RbAuSeO<sub>4</sub> (P2<sub>1</sub>/m) by r²SCAN+rVV10 -> ρ<sub>calc</sub> 5.70 g/cc, decomposition energy ΔE<sub>d</sub> (compound minus competing phases) 69 meV/atom, cohesion energy 3.62 eV/atom
TiSCl (P-3m1) by rev-vdW-DF2 -> ρ<sub>calc</sub> 3.22 g/cc, decomposition energy ΔE<sub>d</sub> (compound minus competing phases) 97 meV/atom, DOS at the Fermi level 0.58 per eV per atom
Cs<sub>2</sub>KPbF<sub>6</sub> (Fm-3m) by r2SCAN -> shear elastic modulus 15 GPa, E 39 GPa
Ba<sub>4</sub>Cu<sub>2</sub>Hg<sub>2</sub>O<sub>9</sub> (Pmmm) by r2SCAN -> ΔE<sub>f</sub> -1.70 eV/atom